First-principles data

| crystal | space group | case | theory | remark | result |
|---|---|---|---|---|---|
| ZnNi2Sc2 | - | (010) thin film, ~8 Å thick, indexed on the ordered crystal's axes, outermost Ni replaced by Pt | HSE | - | theoretical band gap 0.00 eV |
| trigonal Mg5CaAs4 | P-3m1 | (11-20) surface plane, 6.4-Å-thick slab | PBEsol+D3(BJ) | - | E_vac − E_CBM 4.04 eV |
| tetragonal TaNiO4 | I41md | (100) surface plane, 9.8-Å-thick slab | GGA-PBEsol | - | work function Φ 6.80 eV |
| hexagonal CuSmSi | P63/mmc | (11-20) surface plane, 4.1-Å-thick slab | LDA+U | - | work function Φ 3.89 eV |
| tetragonal RbCs3S2 | P-4m2 | S-site Se (SeS), site fraction 1/16 | GGA-PBEsol | - | ΔE_sub -0.03 eV |
| tetragonal YCa8 | I4/mmm | (001) surface plane, 5.4-Å-thick slab | HSE | - | theoretical band gap 0.00 eV |
| orthorhombic Mo3TaSe8 | Imm2 | Mo-site Sc (ScMo) (site 2 of 2), site fraction 1/6 | MACE-MPA-0 (machine-learned potential) | doubtful: it includes the strain energy of another functional's geometry | ΔE_sub -0.77 eV |
| rhombohedral LaKSSe | R3m | (11-20) surface plane, 6.5-Å-thick slab | GGA-PBEsol | - | surface formation energy 0.72 J m-2 |
| L21 AlCo2Nb | - | neutral Al-on-Nb antisite (AlNb), 32-atom host supercell | r²SCAN | - | DOS within ~0.4 eV of EF 0.297 states/eV per atom; spin polarization near the Fermi level 80.24 %; total magnetic moment per cell 14 μB; maximum local spin moment 1.170 μB |
| rhombohedral AuSr2N | R3m | (11-20) surface plane, 7.6-Å-thick slab | vdW-DF3-opt2 | doubtful: the gap is so narrow that the bands may be crossed or inverted | theoretical band gap 0.10 eV |
| rhombohedral CuGeAsSe | R3m | neutral Cu-on-As antisite (CuAs), 28-atom cell, chemical potentials of the pure elements | DFT-LDA | doubtful: it includes the strain energy of another functional's geometry | E_form 1.14 eV |
| tetragonal AlNi4La2P3 | P-4m2 | neutral La vacancy (VLa), 30-atom host supercell | r²SCAN | - | mean outward displacement of first-shell atoms from the defect site -0.051 angstrom; maximum displacement of a host atom from its unrelaxed position 0.201 angstrom |